Crystal  Space group  Case  Method  Remark  Bandgap calculated with G0W0 [eV]  measured
ZnGaIO6  P312, trigonal  -  G0W0 from r2SCAN  -  1.91  -
TlMgF3 fluoroperovskite  -  -  G0W0 from r2SCAN  -  7.02  -
Zn3TeS2  Cc, monoclinic  -  G0W0 from r2SCAN  -  2.95  -
GaPHCl  P-3m1, trigonal  -  G0W0 from r2SCAN  -  3.65  -
Na2SrO2  P-3m1, trigonal  -  G0W0 from r2SCAN  -  5.24  -
ZnSbO3F  Pca21, orthorhombic  -  G0W0 from r2SCAN  -  2.96  -
Zn2SiO4 phase II  -  -  G0W0 from r2SCAN  -  5.73  Zn2SiO4 (willemite, R-3): band gap 5.4 eV
Cs2BaO2  R-3m, rhombohedral  -  G0W0 from r2SCAN  -  2.63  -
Ca2Hg5Cd5O10(OH)2Cl2  R3m, rhombohedral  -  G0W0 from r2SCAN  -  3.10  -
AlSiTe  R-3m  -  G0W0 from r2SCAN  -  1.89  -
Sr4Sm4Ga3AlO16  C2, monoclinic  against: CdTe  G0W0 from r2SCAN  4f levels left out  6.25  -
BiSc2SbO8  Imm2, orthorhombic  -  G0W0 from r2SCAN  -  2.14  -
AuSeO3  P-1  -  G0W0 from r2SCAN  -  2.77  -
BaTiN2  Pbca, orthorhombic  -  G0W0 from r2SCAN  -  2.78  -
LiZn2InSeS3  Pmn21, orthorhombic  -  G0W0 from r2SCAN  -  3.43  -
CsSi3BP4  P21/m  -  G0W0 from r2SCAN  -  2.51  -